DFT results

| formula | case | functional | remark | ΔE_seg from the slab center, negative if favorable [eV per Sr] |
|---|---|---|---|---|
| isolated slab with 6 metal-atom layers built from bulk antipolar Pbca ZrO₂ in the (001) orientation | indices referred to a 10.1 × 5.3 × 5.1 Å cell, clean surfaces, 1 Sr substituting for Zr and 1 O vacancy per 53 Å² surface cell, dopants in the second cation layer from the surface | r2SCAN on r2SCAN+rVV10 geometries | the same calculation in r2SCAN+rVV10 missed its lab check; includes a lasting rearrangement of the host; the doped film is only metastable with the dopants in the middle; includes a rearrangement of a face with the dopants in the middle | -1.187 |